First-principles data

r2SCAN+SOC predicts that Si substituting for N in In5N2As3 (space group Cm) (1 in 6) has a density of states within about 0.4 eV of the Fermi level of 0.188 states/eV per atom. GGA-PBEsol predicts that the (10-10) surface of RuCuZn2 (space group R-3m) (7.7 Å film) has a surface energy of 1.74 J/m². optB88-vdW predicts that a neutral interstitial Cu atom in magnesium cadmium zinc telluride (Mg₂Cd₂ZnTe₅) (space group Cm) (pure-element reservoirs, 40-atom supercell) (remark: doubtful: it includes the strain energy of another functional's geometry) has a formation energy of 2.20 eV. r²SCAN gives a neutral Sc monovacancy in Sc-Mo-Al compound Sc₄MoAl₃ (space group I4/mmm) (32-atom supercell) a density of states within about 0.4 eV of the Fermi level of 0.667 states/eV per atom. HSE predicts that a Ti substitutional on Sc (next to 2 Cu and 10 Si) in scandium copper silicide (Sc₂CuSi₃) (space group Fmmm) (1 of 12 replaced) has a density of states within about 0.4 eV of the Fermi level of 0.257 states/eV per atom. r²SCAN predicts that the Zn₂Cd₃SeTe₄(112̄0) surface (space group R3m) (4.4 Å thick) has a calculated band gap of 2.46 eV. r2SCAN+rVV10+SOC predicts that a neutral Au monovacancy in Pd-Au-Cu compound Pd₅AuCu₂ (space group I4/mmm) (pure-element reservoirs, 32-atom supercell) has a formation energy of 1.63 eV. GAM gives a Zn substitutional on Ag (3-fold site) in calcium ruthenium silver oxide (Ca₂RuAg₃O₆) (space group C2/m) (1 of 9 replaced) (remark: not the ground state) a net spin moment of the cell of 8 μB and a largest spin moment on one atom of 1.980 μB. r2SCAN+SOC predicts that the Sr-Ti-Pd compound SrTiPd₆ (space group P4/mmm) has a density of states within about 0.4 eV of the Fermi level of 0.548 states/eV per atom. HSE gives the (010) facet of silver gallium telluride (AgGaTe₂) (space group P2₁/c) (12.2 Å thick) a surface energy of 0.19 J/m². LDA (VWN) gives a Pb substitutional on In in sodium indium selenide (NaInSe₂) (space group R3̄m) (1 of 7 replaced) (remark: doubtful) a net spin moment of the cell of 0.003 μB and a largest spin moment on one atom of 0.000 μB. PET-OMat-S (machine-learned potential) gives the Ni-Pt-Al compound NiPt₇Al₄ (space group Pm) a bulk modulus of 195 GPa.